First-principles data

(Al, F) co-substituted perovskite SrZrO₃ (1 Al on Zr sites and 1 F on O sites per 8 formula units), lowest-energy configuration found, zero stress, space group P1, pseudocubic axes with a ≤ b ≤ c by DFT (LDA) (remark: not checked against measurements; the cell is polar, so this may be a frozen ferroelectric's response; includes local shifts around the defects) => point-charge polarization with formal ionic charges 2.9 μC cm⁻²
perovskite SrZrO3 with 1 Sc for Zr and 1 F for O in 8 formula units, lowest arrangement found, stress-free, space group P1, pseudocubic axes a ≤ b ≤ c by r2SCAN+rVV10 (remark: not checked against measurements; the cell is polar, so this may be a frozen ferroelectric's response; includes local shifts around the defects) => point-charge polarization with formal ionic charges 1.7 μC cm⁻²
(101)-oriented TiO₂/SnO₂ superlattice in the rutile structure, layers alternately 3 and 1 cation planes thick, stress-free, space group Pc, axes in the ideal rutile setting by DFT-PBEsol (remark: not checked against measurements; the rutile cell can't hold a distortion that may lower it; functionals disagree on whether it's polar; the cell is polar, so this may be a frozen ferroelectric's response; undoped rutile TiO2 comes out much too soft) => point-charge polarization with formal ionic charges 3.6 μC cm⁻²
perovskite BaTiO3 with 4 Na for Ba and 4 Nb for Ti in 8 formula units, one quasi-random cell, stress-free, space group Cc, pseudocubic axes a ≤ b ≤ c by DFT-PBEsol (remark: not checked against measurements; the cell is polar, so this may be a frozen ferroelectric's response; includes local shifts around the defects) => point-charge polarization with formal ionic charges 23.3 μC cm⁻²
K/Ta co-doped perovskite BaTiO₃ (4 K_Ba + 4 Ta_Ti per 8 f.u.), 1 SQS, stress = 0, SG Cc, pseudocubic a ≤ b ≤ c by DFT-PBEsol (remark: not checked against measurements; the cell is polar, so this may be a frozen ferroelectric's response; includes local shifts around the defects) => point-charge polarization with formal ionic charges 12.3 μC cm⁻²
perovskite superlattice with BaTiO₃ and BaZrO₃ layered parallel to the (111) plane, 2 and 2 cation planes in turn, stress-free, space group Cm, pseudocubic axes a ≤ b ≤ c by r2SCAN+rVV10 (remark: not checked against measurements; functionals disagree on whether it's polar; the cell is polar, so this may be a frozen ferroelectric's response) => point-charge polarization with formal ionic charges 7.6 μC cm⁻²
gadolinium-doped TiO₂ anatase with interstitial hydrogen (1 Gd in place of Ti and 1 H_int in 16 formula units), lowest-energy config. found, stress σ = 0, s.g. P1, ideal anatase axes a ≤ b by DFT (LDA) (remark: not checked against measurements; functionals disagree on whether it's polar; the cell is polar, so this may be a frozen ferroelectric's response; includes local shifts around the defects) => point-charge polarization with formal ionic charges 1.7 μC cm⁻²
Ti-site co-substituted BaTiO₃ perovskite (1 Al + 1 Nb, 8-f.u. cell), minimum-energy configuration among those sampled, fully optimized, Cm symmetry, a ≤ b ≤ c in pseudocubic notation by DFT (LDA) (remark: not checked against measurements; the cell is polar, so this may be a frozen ferroelectric's response; includes local shifts around the defects) => point-charge polarization with formal ionic charges 10.0 μC cm⁻²
BaZrO₃ perovskite (2 La_Ba + 1 Ba vacancy per 8 f.u.), most stable of the arrangements considered, mechanically free, symmetry Pm, pseudocubic a, b, c from shortest to longest by DFT (LDA) (remark: not checked against measurements; the cell is polar, so this may be a frozen ferroelectric's response; includes local shifts around the defects) => point-charge polarization with formal ionic charges 7.3 μC cm⁻²
perovskite-type NaTaO₃, (110) film at +2% biaxial strain, space group Pna21, pseudocubic axes a ≤ b by DFT-PBEsol (remark: not checked against measurements; functionals disagree on how polar it is; the cell is polar, so this may be a frozen ferroelectric's response; the soft mode is very sensitive to the pseudopotentials) => point-charge polarization with formal ionic charges 11.0 μC cm⁻²
perovskite-type KNbO₃, (111) film at +2% biaxial strain, space group Cm, pseudocubic axes a ≤ b ≤ c by DFT-PBEsol (remark: not checked against measurements; the cell is polar, so this may be a frozen ferroelectric's response) => point-charge polarization with formal ionic charges 29.5 μC cm⁻²
perovskite SrZrO₃ with 1 Sr replaced by Cd in a supercell of 8 formula units, stress-free cell, Pm, pseudocubic setting with a ≤ b ≤ c by DFT (LDA) (remark: not checked against measurements; the cell is polar, so this may be a frozen ferroelectric's response; includes local shifts around the defects) => point-charge polarization with formal ionic charges 2.8 μC cm⁻²